Compound	Space group	Theory	Result
CsHoCdTe3	Cmcm, no. 63	r²SCAN+rVV10	avg. on-site spring constant k of Cs 24 N/m; avg. on-site spring constant k of Ho 85 N/m; avg. on-site spring constant k of Cd 84 N/m; avg. on-site spring constant k of Te 83 N/m
Ca3MnN3	Cmcm, no. 63	r²SCAN	avg. on-site spring constant k of Ca 120 N/m; avg. on-site spring constant k of Mn 442 N/m; avg. on-site spring constant k of N 188 N/m
Ba3HfF10	Cmcm	r²SCAN	avg. on-site spring constant k of Ba 108 N/m; avg. on-site spring constant k of Hf 459 N/m; avg. on-site spring constant k of F 97 N/m
AgPdF6	P-1, no. 2	r²SCAN	avg. on-site spring constant k of Ag 188 N/m; avg. on-site spring constant k of Pd 732 N/m; avg. on-site spring constant k of F 139 N/m